Computed values

1. Gd2IrO6 (P212121): r²SCAN shifted to the HSE06 gap n∞ 2.44, electronic dielectric constant 5.94, index of refraction at 589 nm 2.86, Δn(λ → ∞) 0.070, optical anisotropy Δn (589 nm) 0.215, direct-transition absorption onset at α = 1 × 10⁴ cm⁻¹ 2.26 eV
2. rhombohedral CsBi(SeO4)2 (R-3, no. 148): r²SCAN shifted to the HSE06 gap + spin-orbit coupling n∞ 1.80, electronic dielectric constant 3.24, index of refraction at 589 nm 1.84, Δn(λ → ∞) 0.019, optical anisotropy Δn (589 nm) 0.021, constringence 26